hydroxylated monoclinic ZrO2(-111), with 4.5 bridging OH per nm², reaction HfCp2Cl2 → Hf(C5H5)2Cl* + Cl* (HfCp2Cl2 = dichlorobis(cyclopentadienyl)hafnium), 1.33 nm² cell | rev-vdW-DF2//r²SCAN+rVV10 (remark: r2SCAN+rVV10 missed its lab check on barriers; includes a rearrangement of the surface) | activation barrier (from the adsorbed state): 0.18 eV
a-Si3N4 slab terminated by NH2 (4.3 nm⁻²) and NH (4.3 nm⁻²), reaction RuO4 → RuO4* (in which the surface's Si-N bond parts) at a full inhibitor layer of pivalic acid (bound by tBuCOOH + NH2* → C5H9O2* + NH3; 3.4 per nm²), 1.16 nm² surface unit cell | rev-vdW-DF2//r²SCAN+rVV10 (remark: not checked against measurements; a structure isn't fully relaxed; from a constrained structure, not a true saddle; its edge-sharing tetrahedra may be unusually reactive; its electronic state is in doubt; one patch of a glass that a learned potential made; other bonds change too; the slab has a lower form) | activation barrier (from the adsorbed state): 4.23 eV
amorphous HfO2 with 6.7×10¹⁴ OH/cm², reaction O-H* + Hf(OtBu)4 → O-Hf(OtBu)3* + tBuOH (Hf(OtBu)4 = tetrakis(tert-butoxo)hafnium) at a full inhibitor layer of butanethiol (bound by BuSH + OH* → C4H9S* + H2O; 3.3 per nm²), 1.19 nm² surface unit cell | optB88-vdW//r²SCAN+rVV10 (remark: not checked against measurements; a surface atom is drawn up, over an unknown barrier; an unconfirmed saddle; crowded by its periodic images; one patch of a glass that a learned potential made) | activation barrier (from the adsorbed state): 1.65 eV
amorphous Al2O3 with 7.2×10¹⁴ OH/cm², reaction C3H9OSi* + H* → C3H10OSi at a full inhibitor layer of (dimethylamino)trimethylsilane (bound by SiMe3(NMe2) + H* → SiC3H9* + C2H7N; 2.7 per nm²), 1.11 nm² surface unit cell | optB88-vdW//r²SCAN+rVV10 (remark: r2SCAN+rVV10 missed its lab check on layers' densities and losses; one patch of a glass that a learned potential made; the slab has a lower form) | activation barrier: 0.50 eV | reaction energy (to the adsorbed products): 0.38 eV | reaction energy (to the separated products): 1.82 eV | desorption energy of the gaseous product: 1.43 eV
otherwise Br-covered Si(001)-2×1, reaction SiH2Cl2(g) → SiHCl2* + H* (dissociative adsorption) at the two atoms of one dimer (bare Si and bare Si), 2.36 nm² cell | HSE06-D3(BJ)//r²SCAN+rVV10 (remark: r2SCAN+rVV10 missed its lab check on barriers) | activation barrier (from the adsorbed state): 0.41 eV | transition-state energy (relative to the separated reactants): -0.45 eV | reverse barrier: 1.93 eV | overall barrier (largest rise from any state to a later one): 0.41 eV
methylated amorphous SiO2 with 2.8 × 10¹⁴ Si-CH3/cm² and 1.4 × 10¹⁴ OH/cm² (SiOCH model), reaction O-H* + PH3 → O-PH2* + H2, 1.45 nm² surface unit cell | HSE06-D3(BJ)//r²SCAN+rVV10 (remark: r2SCAN+rVV10 missed its lab check on barriers; one patch of a glass that a learned potential made; the slab may have a lower form) | activation barrier (from the adsorbed state): 3.16 eV | transition-state energy (relative to the separated reactants): 2.65 eV
otherwise hydrogen-terminated Ge(001) 2x1 surface, reaction SiHCl3(g) → SiCl3* + H* (dissociative adsorption) at the two atoms of one dimer (bare Ge and bare Ge), surface cell area 2.56 nm² | HSE06-D3(BJ)//r²SCAN+rVV10 with a ωB97M-V cluster correction (remark: r2SCAN+rVV10 missed its lab check on barriers) | activation barrier (from the adsorbed state): 0.78 eV | transition-state energy (relative to the separated reactants): 0.23 eV | reverse barrier: 2.27 eV | overall barrier (largest rise from any state to a later one): 0.78 eV
amorphous InGaZnO4 with 6.9 OH per nm², etch step *Ga + *OH + HF(g) → *Ga-F + H2O(g) (HF turning OH into H2O, with its F going to Ga), 1.16 nm² cell | rev-vdW-DF2//r²SCAN+rVV10 (remark: not checked against measurements; one patch of a glass that a learned potential made; the barrier may be largely the molecule's release from another site; the surface is metastable, as it has a lower form) | activation barrier (from the adsorbed state): 0.27 eV | transition-state energy (relative to the separated reactants): -0.52 eV | reverse barrier (from the adsorbed products): 0.45 eV | overall barrier (largest rise from any state to a later one, desorption included): 0.61 eV
(0001) face of ruthenium with atomic oxygen adsorbed in one of every four hcp hollows (2×2 periodicity), reaction RuO4 → RuO3* + O*, 1.01 nm² surface unit cell | RPBE//r²SCAN+rVV10 (remark: r2SCAN+rVV10 missed its lab check on barriers; a lower, reacted state exists; its electronic state is in doubt) | activation barrier (from the adsorbed state): 0.30 eV
amorphous TiSi2O6 network, reaction Ti-O + H2O → Ti-OH + H-O of one molecule with one Ti-O bond, for cleavage of one typical Ti–O bond of length 1.79 Å, Ti center bound to 4 O, departing O bound to 1 Si and 1 Ti, Ti–O–Si angle 165° | rev-vdW-DF2 on r²SCAN+rVV10 geometries (remark: barely checked against measurements; a learned potential made the glass; other bonds change too; probably about 0.2 eV too low, to judge by coupled cluster on molecules; the search is unsure in glasses with a metal; the attacked bond doesn't fully break) | activation barrier (from the molecule's lowest state beside the bond): 1.25 eV
bare wurtzite ZnO(10-10), reaction MoO2Cl2 → MoO2Cl* + Cl* (dissociative adsorption), 1.34 nm² cell | RPBE//r²SCAN+rVV10 (remark: r2SCAN+rVV10 missed its lab check on barriers; a lower path may exist) | activation barrier (from the adsorbed state): 0.40 eV | transition-state energy (relative to the separated reactants): -0.60 eV | reverse barrier: 0.76 eV
clean Si(001) 2×1, reaction SiH4(g) → SiH3* + H* (dissociative adsorption; SiH3 goes to the P atom and H to the Si atom) at the two atoms of one dimer (bare Si and bare P), surface cell area 2.36 nm² | r²SCAN+rVV10 (remark: this method missed its lab check on barriers) | activation barrier (from the adsorbed state): 0.24 eV | transition-state energy (relative to the separated reactants): 0.15 eV | reverse barrier: 1.70 eV | overall barrier (largest rise from any state to a later one): 0.24 eV